Calculated properties

When the Ga_Si–B_Si complex in 4H-SiC (4H polytype, charge 0, C1 symmetry) is calculated with PBEsol at r2SCAN's lattice, the bond length B-C (the shortest at the defect, 96-site cell, one k-point) is 1.663 Å.

We ran r2SCAN+rVV10 on a B atom (bonded to 3 C, and to 3 Ru of the surface) of intact adsorbed BMe3 on clean Ru(0001) (coverage 0.99 per nm²) and found that its bond length B-C is 1.62 Å, its bond length B-Ru (to the surface) is 2.53 Å and its height above the adsorbate-free surface's top heavy atom is 2.0 Å.